Relaxed structures from a DFT study of S on Zn's site at the perfect screw dislocation in ZnS (F-43m)

They can include metastable forms and reference structures, such as a clean host or a free molecule. Learned potentials proposed many of the starting structures, and made any amorphous part.

The defect in the dipole's cell (S289Zn287, charge -2), relaxed in r2SCAN:
576
Lattice="20.1315 -18.6379 1.9058 19.5898 18.6379 -1.9058 0 0 15.2456" pbc="T T T"
S 13.94 11.994 -0.873
Zn 13.939 9.677 -0.787
Zn 27.166 9.772 -0.67
S 18.359 8.894 -0.592
Zn 16.135 12.758 -0.598
S 22.768 5.843 -0.456
Zn 18.358 6.566 -0.514
Zn 24.966 6.643 -0.517
S 24.966 8.981 -0.548
Zn 20.552 9.697 -0.518
S 20.554 12.027 -0.472
Zn 22.743 12.831 -0.457
S 16.143 15.067 -0.476
Zn 22.786 3.509 -0.304
S 22.721 15.161 -0.272
Zn 18.306 15.889 -0.29
S 35.213 -0.479 0.079
S 1.935 -0.387 0.072
Zn 27.308 0.448 0.131
Zn 37.329 0.362 0.089
Zn 4.097 0.429 0.17
Zn 25.177 -2.668 0.336
Zn 11.932 -2.746 0.412
S 8.495 -0.343 0.389
S 4.04 2.75 0.434
S 29.646 -3.442 0.542
Zn 6.224 3.536 0.615
Zn 29.642 -5.759 0.735
S 6.223 5.861 0.668
Zn 32.606 3.428 0.786
S 32.704 5.799 0.86
Zn 8.43 6.608 0.887
Zn 10.625 9.714 0.92
Zn 31.904 -2.787 1.014
Zn 9.793 -5.756 1.147
S 10.663 2.678 1.075
S 12.849 5.776 1.119
S 15.046 8.878 1.144
Zn 10.654 0.353 1.166
S 30.473 2.694 1.165
Zn 28.258 6.679 1.224
S 28.264 9.014 1.224
S 7.584 -6.527 1.328
S 31.882 -0.478 1.278
Zn 12.871 3.443 1.284
Zn 15.052 6.554 1.262
Zn 17.247 9.656 1.305
S 17.254 11.976 1.313
S 9.815 -3.419 1.364
S 19.465 5.803 1.409
S 26.059 5.886 1.388
Zn 21.661 6.604 1.442
S 21.66 8.938 1.391
Zn 23.856 9.738 1.366
S 23.857 12.074 1.438
Zn 19.437 12.789 1.439
S 17.285 2.674 1.478
Zn 26.077 3.544 1.534
Zn 5.308 -2.66 1.606
S 15.14 -0.465 1.595
S 23.878 2.742 1.616
Zn 19.481 3.472 1.561
S 19.429 15.11 1.604
Zn 17.326 0.344 1.703
Zn 21.6 15.928 1.658
S 21.745 -0.395 1.839
Zn 23.938 0.41 1.875
S 38.434 -0.435 1.958
S 28.447 -0.298 1.987
Zn 33.967 0.267 2.015
Zn 0.856 0.391 2.013
S 19.666 -3.522 2.089
Zn 15.264 -2.772 2.095
Zn 21.858 -2.718 2.122
S 5.204 -0.353 2.062
Zn 19.752 -15.162 2.319
Zn 19.706 -5.85 2.304
S 13.091 -3.561 2.326
S 26.297 -3.465 2.263
Zn 28.49 -2.556 2.348
Zn 7.365 0.453 2.296
S 17.578 -15.96 2.371
S 19.746 -12.828 2.438
Zn 21.934 -12.035 2.446
S 21.937 -9.704 2.434
S 17.516 -6.648 2.364
S 24.125 -6.583 2.371
Zn 35.997 3.405 2.411
Zn 17.518 -8.982 2.463
Zn 24.133 -8.909 2.497
Zn 26.33 -5.782 2.471
S 7.343 2.767 2.533
Zn 15.311 -12.102 2.565
S 15.323 -9.759 2.604
Zn 13.107 -5.879 2.572
S 33.823 2.61 2.583
S 28.553 -9.702 2.676
S 30.75 -6.604 2.677
S 9.539 5.809 2.824
Zn 31.579 6.565 2.791
Zn 10.893 -8.908 2.917
Zn 32.978 -5.902 2.943
S 33.011 -3.608 2.927
Zn 9.544 3.478 2.934
S 11.73 8.902 2.858
S 10.899 -6.567 3.01
Zn 29.403 3.482 3.028
Zn 11.744 6.576 2.997
Zn 13.943 9.645 3.04
S 13.951 11.956 2.971
S 29.366 5.856 3.078
Zn 27.162 9.77 3.148
S 11.822 -0.523 3.227
S 13.974 2.646 3.226
S 16.157 5.773 3.195
S 18.354 8.894 3.228
Zn 16.144 12.736 3.218
Zn 6.465 -5.773 3.26
Zn 35.176 -2.774 3.344
Zn 18.355 6.565 3.301
Zn 24.96 6.643 3.293
S 24.961 8.981 3.265
Zn 20.547 9.697 3.296
S 20.547 12.026 3.347
S 16.161 15.039 3.341
Zn 8.603 -2.617 3.416
S 27.176 2.768 3.434
Zn 16.171 3.442 3.357
S 22.763 5.843 3.355
Zn 22.736 12.83 3.359
S 6.431 -3.435 3.474
Zn 13.996 0.305 3.45
S 20.585 2.704 3.487
Zn 22.779 3.509 3.503
S 22.712 15.16 3.549
Zn 18.311 15.883 3.526
S 18.445 -0.43 3.642
Zn 20.634 0.376 3.714
Zn 27.193 0.417 3.706
S 35.171 -0.513 3.813
S 25.01 -0.375 3.819
S 1.953 -0.392 3.901
Zn 37.284 0.322 3.878
S 16.371 -3.557 4.02
Zn 18.554 -2.751 3.972
Zn 4.109 0.43 3.99
S 22.967 -3.494 4.054
Zn 25.173 -2.694 4.124
S 20.881 -15.926 4.207
S 20.813 -6.619 4.223
Zn 11.93 -2.748 4.224
S 8.49 -0.344 4.205
S 4.044 2.75 4.25
Zn 23.058 -15.122 4.255
Zn 20.818 -8.951 4.334
Zn 16.405 -5.884 4.266
Zn 23.009 -5.819 4.256
S 29.638 -3.448 4.329
S 16.427 -12.881 4.447
S 23.05 -12.793 4.355
Zn 18.615 -12.088 4.354
S 18.626 -9.749 4.366
S 25.244 -9.679 4.42
S 27.441 -6.575 4.405
Zn 6.227 3.537 4.429
Zn 25.244 -12.006 4.467
Zn 14.206 -8.999 4.524
S 14.214 -6.664 4.466
Zn 29.648 -5.766 4.539
S 6.225 5.862 4.482
Zn 27.45 -8.901 4.555
S 32.059 -0.482 4.561
Zn 32.704 3.388 4.556
S 32.689 5.76 4.663
Zn 8.431 6.609 4.7
Zn 10.625 9.719 4.732
S 11.996 -9.719 4.787
Zn 31.862 -2.745 4.765
S 10.662 2.677 4.888
S 12.848 5.776 4.934
Zn 9.791 -5.758 4.959
Zn 10.65 0.351 4.979
S 30.44 2.824 5.038
Zn 28.272 6.624 4.994
S 15.048 8.875 4.974
S 28.268 8.972 5.022
S 7.582 -6.53 5.142
Zn 12.87 3.443 5.098
Zn 15.052 6.551 5.082
Zn 17.246 9.66 5.127
S 17.247 11.981 5.147
S 9.813 -3.422 5.176
S 19.464 5.8 5.222
S 26.061 5.874 5.193
S 21.658 8.936 5.203
Zn 23.852 9.737 5.177
S 23.857 12.072 5.249
Zn 30.269 0.563 5.266
S 17.284 2.671 5.291
Zn 26.076 3.538 5.315
Zn 21.658 6.603 5.254
Zn 19.43 12.791 5.259
Zn 5.3 -2.661 5.423
S 15.138 -0.469 5.407
S 23.878 2.739 5.422
Zn 19.479 3.47 5.374
S 19.411 15.113 5.435
Zn 17.324 0.341 5.515
Zn 21.584 15.928 5.479
S 21.733 -0.4 5.65
S 28.272 -0.367 5.746
Zn 23.919 0.413 5.687
S 38.415 -0.442 5.758
Zn 0.836 0.384 5.822
S 19.659 -3.529 5.899
Zn 15.261 -2.777 5.907
Zn 21.85 -2.724 5.93
S 5.196 -0.355 5.889
Zn 33.806 0.218 5.905
Zn 19.734 -15.178 6.13
Zn 19.699 -5.857 6.115
S 13.088 -3.568 6.137
S 26.294 -3.466 6.074
Zn 7.359 0.452 6.115
S 17.561 -15.989 6.184
S 21.932 -9.71 6.246
S 17.509 -6.658 6.175
S 24.123 -6.586 6.183
Zn 28.518 -2.683 6.185
Zn 35.974 3.376 6.221
S 19.737 -12.841 6.25
Zn 21.925 -12.042 6.258
Zn 17.508 -8.994 6.274
Zn 24.129 -8.914 6.309
Zn 26.328 -5.792 6.282
S 7.343 2.767 6.347
Zn 15.3 -12.124 6.372
S 15.314 -9.778 6.415
Zn 13.103 -5.887 6.382
S 33.785 2.592 6.422
S 28.554 -9.7 6.488
S 30.745 -6.597 6.489
S 9.541 5.813 6.637
Zn 31.586 6.563 6.6
Zn 10.889 -8.924 6.718
Zn 32.964 -5.867 6.745
S 32.99 -3.572 6.687
Zn 9.543 3.481 6.747
S 11.73 8.913 6.67
S 10.896 -6.581 6.818
Zn 11.744 6.585 6.809
S 13.933 11.996 6.785
S 29.362 5.872 6.9
Zn 13.937 9.678 6.854
Zn 27.165 9.761 6.938
S 11.823 -0.525 7.039
S 13.974 2.645 7.038
Zn 29.344 3.537 7
S 16.159 5.771 7.011
S 18.358 8.892 7.042
Zn 16.128 12.771 7.042
Zn 6.463 -5.772 7.07
Zn 35.173 -2.766 7.124
Zn 18.357 6.564 7.115
Zn 24.961 6.637 7.099
S 24.964 8.975 7.072
Zn 20.55 9.695 7.109
Zn 8.604 -2.617 7.225
S 27.148 2.77 7.249
Zn 16.172 3.44 7.172
S 22.764 5.84 7.165
S 20.552 12.024 7.158
Zn 22.74 12.829 7.169
S 16.109 15.079 7.188
S 6.433 -3.436 7.284
Zn 13.998 0.304 7.263
S 20.587 2.701 7.298
Zn 22.781 3.507 7.313
S 22.717 15.158 7.356
Zn 18.273 15.888 7.351
S 18.443 -0.433 7.455
Zn 20.63 0.373 7.53
S 35.139 -0.541 7.609
S 25.011 -0.376 7.619
Zn 27.182 0.46 7.604
S 1.914 -0.392 7.729
Zn 37.234 0.3 7.665
S 16.37 -3.561 7.831
Zn 18.552 -2.754 7.784
Zn 4.078 0.425 7.809
S 22.96 -3.498 7.863
Zn 25.161 -2.699 7.938
S 20.872 -15.931 8.018
S 20.808 -6.625 8.033
Zn 11.931 -2.75 8.034
S 8.493 -0.345 8.017
Zn 23.049 -15.126 8.065
Zn 20.81 -8.958 8.145
Zn 16.402 -5.888 8.077
Zn 23.004 -5.825 8.067
S 4.036 2.747 8.061
S 23.046 -12.797 8.166
Zn 18.6 -12.102 8.163
S 18.618 -9.76 8.176
S 25.244 -9.679 8.231
S 27.443 -6.57 8.217
S 29.649 -3.43 8.159
S 32.016 -0.369 8.162
Zn 6.22 3.536 8.24
S 16.411 -12.902 8.257
Zn 25.24 -12.008 8.279
Zn 14.205 -9.004 8.334
S 14.212 -6.669 8.276
S 6.223 5.861 8.293
Zn 27.451 -8.899 8.367
Zn 29.652 -5.758 8.356
Zn 32.647 3.404 8.382
Zn 31.892 -2.632 8.502
S 32.677 5.769 8.48
Zn 8.43 6.614 8.511
Zn 10.627 9.732 8.544
S 11.994 -9.725 8.593
S 10.663 2.679 8.699
S 12.85 5.78 8.744
Zn 9.791 -5.762 8.765
Zn 10.653 0.353 8.79
Zn 28.256 6.664 8.808
S 15.047 8.888 8.779
S 28.264 8.998 8.829
S 7.584 -6.538 8.945
S 30.424 2.746 8.899
Zn 12.871 3.447 8.908
Zn 15.051 6.561 8.892
Zn 17.247 9.666 8.935
S 17.251 11.988 8.949
S 9.814 -3.426 8.984
S 19.468 5.798 9.033
S 26.059 5.875 9.004
S 21.664 8.933 9.014
Zn 23.858 9.735 8.987
S 17.288 2.67 9.103
Zn 21.663 6.601 9.066
S 23.862 12.07 9.059
Zn 19.436 12.793 9.066
Zn 5.303 -2.661 9.231
S 15.141 -0.467 9.219
S 23.874 2.734 9.235
Zn 19.483 3.468 9.187
Zn 26.063 3.541 9.158
S 19.419 15.116 9.234
Zn 17.328 0.341 9.33
Zn 21.592 15.927 9.283
S 21.738 -0.403 9.462
S 28.218 -0.372 9.549
Zn 23.925 0.406 9.504
Zn 30.354 0.421 9.469
S 38.324 -0.434 9.603
Zn 0.769 0.374 9.648
S 19.661 -3.53 9.711
Zn 15.263 -2.775 9.718
Zn 21.853 -2.726 9.746
S 5.198 -0.355 9.692
Zn 19.717 -15.185 9.937
Zn 19.699 -5.859 9.927
S 13.09 -3.565 9.947
S 26.267 -3.479 9.884
Zn 33.413 0.299 9.928
Zn 7.36 0.453 9.922
S 17.546 -16.002 9.992
S 17.509 -6.66 9.986
S 24.115 -6.592 9.994
Zn 28.474 -2.681 9.997
Zn 35.971 3.379 10.02
S 19.729 -12.848 10.059
Zn 21.918 -12.048 10.068
S 21.927 -9.715 10.057
Zn 17.506 -8.996 10.085
Zn 24.124 -8.92 10.12
Zn 26.32 -5.803 10.095
Zn 15.296 -12.128 10.182
S 15.312 -9.781 10.226
Zn 13.105 -5.883 10.192
S 7.343 2.769 10.156
S 28.555 -9.694 10.3
S 30.743 -6.579 10.305
S 33.76 2.651 10.25
S 9.542 5.815 10.446
Zn 31.585 6.588 10.419
Zn 10.892 -8.917 10.527
S 32.927 -3.484 10.497
S 11.733 8.919 10.478
S 10.898 -6.575 10.627
Zn 32.949 -5.8 10.553
Zn 9.544 3.483 10.557
Zn 11.746 6.59 10.618
S 13.934 12.018 10.574
S 29.353 5.926 10.702
Zn 13.936 9.696 10.655
S 11.825 -0.523 10.849
S 13.976 2.647 10.848
Zn 29.331 3.6 10.781
S 16.161 5.774 10.817
S 18.361 8.894 10.848
Zn 27.164 9.772 10.755
Zn 16.132 12.783 10.837
Zn 6.468 -5.775 10.875
Zn 18.359 6.566 10.924
Zn 24.964 6.639 10.917
S 24.966 8.977 10.884
Zn 20.554 9.696 10.918
Zn 35.095 -2.737 10.986
Zn 8.607 -2.617 11.034
Zn 16.173 3.443 10.981
S 22.768 5.838 10.977
S 20.556 12.025 10.966
Zn 22.745 12.83 10.978
S 16.124 15.098 10.971
S 6.436 -3.437 11.092
Zn 13.999 0.306 11.073
S 20.591 2.701 11.112
S 27.157 2.772 11.068
Zn 22.785 3.504 11.134
Zn 18.297 15.896 11.148
S 22.721 15.159 11.163
S 18.453 -0.43 11.268
Zn 20.644 0.373 11.348
S 25.008 -0.375 11.441
S 31.493 -0.282 11.446
Zn 27.181 0.45 11.448
S 1.923 -0.392 11.517
S 34.959 -0.447 11.542
Zn 37.151 0.332 11.52
S 16.374 -3.556 11.642
Zn 18.557 -2.75 11.597
Zn 4.086 0.427 11.609
S 22.965 -3.495 11.679
S 20.859 -15.936 11.825
S 20.81 -6.623 11.845
Zn 11.933 -2.747 11.846
Zn 25.168 -2.695 11.767
S 8.495 -0.344 11.824
Zn 23.039 -15.132 11.875
Zn 16.407 -5.882 11.888
Zn 23.006 -5.821 11.882
S 4.036 2.748 11.869
S 23.042 -12.801 11.975
Zn 18.6 -12.099 11.973
S 18.62 -9.757 11.987
S 25.241 -9.682 12.042
Zn 20.813 -8.956 11.956
S 27.435 -6.573 12.032
S 29.587 -3.442 11.971
Zn 6.221 3.536 12.049
S 16.41 -12.897 12.067
Zn 25.237 -12.011 12.089
Zn 14.21 -8.992 12.144
S 14.216 -6.658 12.086
S 6.224 5.862 12.102
Zn 27.447 -8.901 12.181
Zn 29.643 -5.766 12.182
Zn 32.685 3.48 12.213
Zn 31.742 -2.5 12.266
S 32.695 5.834 12.301
Zn 8.432 6.613 12.321
S 11.997 -9.702 12.405
Zn 10.63 9.732 12.355
S 10.664 2.68 12.508
Zn 9.794 -5.758 12.577
Zn 10.654 0.353 12.6
S 12.85 5.78 12.552
Zn 28.253 6.678 12.633
S 15.048 8.888 12.577
S 28.264 9.014 12.644
S 30.434 2.978 12.703
Zn 12.872 3.447 12.718
Zn 15.052 6.562 12.697
Zn 17.247 9.669 12.738
S 17.251 11.992 12.746
S 7.585 -6.529 12.757
S 9.816 -3.421 12.795
S 19.469 5.8 12.843
S 26.062 5.877 12.818
S 21.665 8.935 12.825
Zn 23.86 9.737 12.799
S 17.288 2.672 12.912
Zn 21.665 6.602 12.877
S 23.863 12.072 12.87
Zn 19.437 12.794 12.872
Zn 5.308 -2.661 13.039
S 15.142 -0.465 13.029
Zn 19.483 3.47 12.997
Zn 26.083 3.539 12.99
S 19.426 15.118 13.035
Zn 17.329 0.343 13.138
Zn 30.298 0.746 13.136
S 23.885 2.738 13.051
Zn 21.599 15.931 13.09
S 21.756 -0.394 13.28
Zn 23.954 0.411 13.346
S 38.366 -0.424 13.37
S 28.266 -0.306 13.389
Zn 0.808 0.387 13.434
S 19.667 -3.522 13.523
Zn 15.266 -2.772 13.529
S 5.202 -0.355 13.496
Zn 21.859 -2.717 13.561
Zn 33.953 0.364 13.597
Zn 19.725 -15.181 13.745
Zn 19.707 -5.849 13.739
S 26.296 -3.449 13.708
Zn 7.363 0.453 13.73
S 17.542 -15.978 13.802
S 17.516 -6.647 13.797
S 24.125 -6.581 13.806
S 13.092 -3.561 13.759
Zn 28.514 -2.621 13.838
S 19.733 -12.842 13.869
Zn 21.923 -12.042 13.878
S 21.933 -9.709 13.867
Zn 17.518 -8.981 13.895
Zn 24.13 -8.91 13.931
Zn 26.329 -5.776 13.91
Zn 15.315 -12.096 13.994
S 15.324 -9.754 14.036
Zn 13.108 -5.878 14.004
S 33.836 2.689 14.039
S 7.343 2.768 13.966
S 28.558 -9.696 14.11
S 30.755 -6.582 14.115
Zn 10.893 -8.907 14.345
S 32.941 -3.475 14.277
S 9.541 5.812 14.257
Zn 31.588 6.606 14.251
S 11.733 8.91 14.288
S 10.9 -6.565 14.441
Zn 32.963 -5.783 14.351
S 31.859 -0.339 14.426
Zn 9.544 3.48 14.367
Zn 11.745 6.582 14.429
S 29.352 5.973 14.532
S 16.159 5.774 14.625
Zn 6.469 -5.772 14.69
S 11.825 -0.522 14.66
S 13.975 2.647 14.658
Zn 29.361 3.657 14.71
Zn 35.121 -2.753 14.783
Zn 8.608 -2.616 14.846
Zn 16.172 3.443 14.79
S 6.437 -3.435 14.904
Zn 13.999 0.306 14.883
S 20.59 2.706 14.922
S 27.175 2.782 14.891
S 18.449 -0.427 15.078
Zn 20.639 0.377 15.153
S 25.071 -0.35 15.265
Zn 18.559 -2.747 15.407
S 16.376 -3.551 15.454
S 22.975 -3.483 15.489
S 20.868 -15.928 15.634
Zn 16.426 -15.195 15.749
Zn 23.048 -15.126 15.685
S 20.818 -6.612 15.656
Zn 16.41 -5.877 15.7
Zn 23.015 -5.809 15.693
S 23.046 -12.796 15.785
Zn 18.625 -12.075 15.786
S 18.632 -9.738 15.798
Zn 20.825 -8.943 15.767
S 27.44 -6.574 15.839
S 16.436 -12.852 15.881
Zn 25.241 -12.007 15.899
S 25.244 -9.679 15.852
S 14.219 -6.651 15.899
Zn 14.216 -8.984 15.959
Zn 27.45 -8.9 15.989
S 12.003 -9.685 16.223
